Task: estimate the HSE06 on r²SCAN+rVV10 geometries result for monolayer GaSe-type InS on a polar monolayer of α-In2Se3-type In2S3 (1×1 on 1×1 cells, the polar layer strained to fit, the polar layer's dipole away from GaSe-type InS, which lies on its sixfold side) (remark: not checked against measurements).
Answer: valence band offset (GaSe-type InS's edge minus the polar layer's) 0.851 eV, valence band edge of GaSe-type InS relative to the vacuum below the polar layer -5.191 eV, conduction band offset (GaSe-type InS's edge minus the polar layer's) 1.323 eV and conduction band edge of GaSe-type InS relative to the vacuum below the polar layer -2.598 eV